According to r2SCAN+D3(BJ), a sheet of HfZrTi2S8 in C2/m (2 layers) (remark: doubtful) has a mean electron mass of 0.50 m_e.
According to SCAN+rVV10, a free-standing 2D crystal of TeSe2 in C2, monoclinic (3 layers) has a mean electron mass of 0.44 m_e.
According to MS-B86bl, Li4Al3GaSe8 in I-4m2 has a mean electron mass of 0.25 m_e.
According to TASK, Ir4SbAs3S4 in R3, rhombohedral has a mean electron mass of 0.75 m_e.
At the DFT-LDA level, Mg2SbAsSe6 in R3, rhombohedral shows a mean electron mass of 0.47 m_e.
According to HISS, LaAgF4 in P4/mmm, tetragonal has a mean electron mass of 0.59 m_e.
According to rVV10, a free-standing 2D crystal of ZrTeS4 in C2/m, monoclinic (1 layer) (remark: doubtful) has a mean electron mass of 0.23 m_e.
At the HSE06+D3 level, BiSb5Se4S2Te3 in P1 shows a mean electron mass of 0.15 m_e.
According to LAK, KBaSb in F-43m, cubic (remark: doubtful) has a mean electron mass of 1.42 m_e.
According to r2SCAN+D3(BJ)-ATM, a free-standing 2D crystal of Ca2HgBr6 in C2/m, monoclinic (3 layers) has a mean electron mass of 0.52 m_e.
At the GGA-PBEsol level, Y6LaSbO12 in R-3, rhombohedral shows a mean electron mass of 1.35 m_e.
According to AM05, Ca2PbSnO6 in P21/c, monoclinic has a mean electron mass of 0.48 m_e.
At the rev-vdW-DF2 level, a sheet of CaBi2O4 in R-3m (1 layer) (remark: doubtful) shows a mean electron mass of 1.95 m_e.
At the GAM level, ordered Cd0.5Hg0.5Te in P21/c, monoclinic shows a mean electron mass of 0.22 m_e.
According to HSE, silver antimony sulfide in Pnma, orthorhombic has a mean electron mass of 0.37 m_e.
At the r2SCAN+D4 level, a sheet of LiTlCl4 in C2/m (2 layers) shows a mean electron mass of 0.55 m_e.
At the rSCAN level, Li2Cu6ZrTiTe8 in F-43m, cubic shows a mean electron mass of 1.65 m_e.
According to r2SCAN+rVV10, MgPbSe2 in R3m, rhombohedral has a mean electron mass of 0.37 m_e.
According to PBEsol+D3(BJ), a free-standing 2D crystal of Bi2Sb2S3Te3 in Pm, monoclinic (2 layers) has a mean electron mass of 0.12 m_e.
At the SCAN+rVV10 level, CsSrBi in P4/nmm, tetragonal shows a mean electron mass of 0.18 m_e.
According to r2SCAN+rVV10+SOC, a free-standing 2D crystal of Ge2SnF8 in C2/m, monoclinic (3 layers) has a mean electron mass of 1.10 m_e.
At the r2SCAN+D3(BJ) level, InAl5Te3Se3 in Cm (remark: doubtful) shows a mean electron mass of 0.75 m_e.
According to r²SCAN, K4CdBi2 in R-3m has a mean electron mass of 0.20 m_e.
At the r²SCAN level, ScInCrF6 in C2 (remark: doubtful) shows a mean electron mass of 3.64 m_e.
According to r²SCAN, ScCuSSe in C2/m, monoclinic has a mean electron mass of 0.97 m_e.
At the TM level, a sheet of Mg2Ga2S2Se3 in P-3m1 (1 layer) shows a mean electron mass of 0.16 m_e.
At the GGA-PBEsol level, InSeO3F in P21/m shows a mean electron mass of 0.59 m_e.
According to r²SCAN, Ca3PClIBr in Pmmm, orthorhombic has a mean electron mass of 0.38 m_e.
At the HSE06+D3 level, a free-standing 2D crystal of bismuth telluride in R3m, rhombohedral (2 layers) shows a mean electron mass of 0.09 m_e.
According to MS0, CdAl4AsP3S in Pm, monoclinic has a mean electron mass of 0.35 m_e.
At the r²SCAN level, a free-standing 2D crystal of Bi2O2BrI in P4mm, tetragonal (2 layers) shows a mean electron mass of 0.23 m_e.
At the GGA-PBEsol level, Mg2HgZn2Te5 in Imm2 shows a mean electron mass of 0.09 m_e.